Computed values

| Formula | Symmetry | Theory | Result |
|---|---|---|---|
| V2Rh9Cu | P4/mmm | r²SCAN | Re εr at 633 nm wavelength -30; imaginary part of the relative permittivity at 633 nm 51 |
| C13H8Br2ClNO | P-1 | r²SCAN+rVV10 | electron effective mass 9.90 m_0 |
| AgInF4 | C2/c | r²SCAN | first-neighbor distance r(In–F) 2.02 Å; first-neighbor distance r(Ag–F) 2.43 Å |
| ZnIn2Te3S | P1 | r²SCAN+rVV10 | Te 5s-band center vs. VBM (occupied states) -10.77 eV; per-atom electron population of the occupied Te(5p) states 4.5; Te 5p-band center vs. VBM (occupied states) -2.18 eV; per-atom electron population of the occupied S(3p) states 4.8; S 3p-band center vs. VBM (occupied states) -2.97 eV |